Within scalar-relativistic Hartree-Fock, an isolated pair of neutral F and La atoms (lowest electronic state found, spin-unrestricted) (remark: unlike r2SCAN's) is found to have a number of excess majority-spin electrons at a distance of 0.4 Å of 4, a number of excess majority-spin electrons at a distance of 0.6 Å of 4, a number of excess majority-spin electrons at a distance of 1.2 Å of 2 and a number of excess majority-spin electrons at a distance of 1.3 Å of 2.
Within ωB97X-D3(BJ), gaseous Bi(OH)2 (name: dihydroxobismuth) is found to have a zero-point vibrational energy of 0.687 eV, a lowest harmonic wavenumber ν̃_min of 76 cm-1 and a maximum harmonic vibrational wavenumber of 3874 cm-1.
Within DFT-PBEsol, ZrO2 (Pca2₁) doped with Ti at 6.25% of the cation sublattice ((111) film at -3% biaxial strain, one quasi-random Zr30Ti2O64 cell, uniform polarization reversal with oxygen crossing the cation planes, through Pbcm) (remark: not checked against measurements) is found to have a polarization reversal barrier of 91.5 meV per formula unit, an energy difference between the reversed and initial states at fixed dopant positions of -5.7 meV per formula unit and a half of the polarisation reversal 2P_s along the c-axis of 64.7 μC/cm2.
Within rev-vdW-DF2, the elementary step CHCHCHC* + O* → CCHCHC* + OH* on Mo(110) is found to have a breaking C-H bond distance at the TS of 1.59 Å, a length of the forming H-O bond in the transition state of 1.23 Å, a magnitude of the TS imaginary frequency with the slab atoms held fixed of 1454 cm-1, a net Bader charge on the adsorbate in the activated complex of -2.56 e and a zero-point energy correction to the forward activation energy of -0.12 eV.
A La atom occupying a Zr lattice site in monoclinic ZrO2 (No. 14) was studied in DFT (r2SCAN), where its QTAIM charge of the La atom with the defect in the +1 charge state equals 2.13 e and its QTAIM charge of the La atom with the defect in the -1 charge state equals 2.13 e.
an interstitial O2 molecule in amorphous Ga-Zn oxide (Ga:Zn = 1:2) (at a site beside a void where it rests at charge 0 as a triplet O2 molecule, with O bonded to no metal, and O bonded to no metal) was studied in DD-PBE0 (remark: a learned potential made the glass; not checked against measurements, and a related check on crystals missed; one site in one model), where its transition level (−2/0) below E_c equals 1.12 eV.
Within DFT (r2SCAN), B_i at the core of the undissociated 60° dislocation in Si (No. 227) (Burgers vector 1/2⟨110⟩, line along ⟨110⟩, glide plane (111), core structure: glide set, with a 5/7 ring and its core atoms paired along the line, one defect per 15.4 Å of line) is found to have a d_NN(B) at the dislocation core, q = -1 of 1.98 Å, a Löwdin atomic charge of B at the dislocation core (defect charge state -1) of -0.81 e, a separation between the most favourable binding site and the centre of the dislocation core in charge state -1 of 1.5 Å and an excess Voronoi cell volume in the defect-free core at its preferred segregation site (charge state -1) of 6.2 %.
Within HSE06 on r²SCAN geometries, a Ga atom (bonded to 5 O at 1.88 to 1.99 Å) in amorphous Ga-Zn oxide (Ga:Zn = 5:1) (defect-free, quenched sample 1) (remark: such values missed their lab check; a learned potential made the glass) is found to have a ⁷¹Ga QCC (C_Q) of 12.3 MHz.
Within TASK on r²SCAN+rVV10 geometries, a shorted capacitor of wurtzite Al0.67Sc0.33N (0001) between Ta-ended TaC(111) electrodes (8 cation planes thick, ordered alloy with zigzag chains of the rarer cation, rock-salt TaC strained to fit the film, abrupt single-domain model) (remark: the same calculation in HSE06 missed its lab check; carriers spilled into the film in r2SCAN+rVV10, so barriers and fields reflect a pinned band edge, not the interface) is found to have a conduction-band offset from the electrode Fermi level (P away from the interface) of 1.17 eV, an electron barrier height for polarization directed toward the interface of -0.16 eV, a hole SBH at the interface on the tail side of the polarization vector of 2.39 eV and a depth of the valence-band maximum below the electrode Fermi level (P toward the interface) of 3.72 eV.
A C atom (bonded to 3 C and Ti; one of 5 alike) of gaseous trimethoxo(pentamethylcyclopentadienyl)titanium (Ti(C5Me5)(OMe)3) (isolated molecule) was studied in r²SCAN+rVV10, where its shortest C–C bond equals 1.42 Å, its longest C–C bond length equals 1.49 Å and its r(C-Ti) equals 2.36 Å.
Within hybrid DFT (HSE06), O adsorbed on free-standing monolayer 1T-ZrS2 (remark: a charge is only barely stable) is found to have a q at E_F = E_VBM + E_g/2 of 0.00 e, a maximum stable charge state of 2 e and a minimum stable charge state of 0.00 e.
Within ωB97M-V//ωB97X-D3(BJ), the gas-phase reaction MoOF4 + Si(NH2)(OSiH3)3 → Mo(NHSi(OSiH3)3)(OH)F4 (second reactant: a molecular model of an amino group on oxide; surface modeled: silicon oxynitride) is found to have a transmission coefficient κ (Eckart tunneling, highest TS, 100 °C) of 3.7, a transmission coefficient κ (Eckart tunneling, highest TS, 200 °C) of 2.1, a transmission coefficient κ (Eckart tunneling, highest TS, 300 °C) of 1.6 and a transmission coefficient κ (Eckart tunneling, highest TS, 400 °C) of 1.4.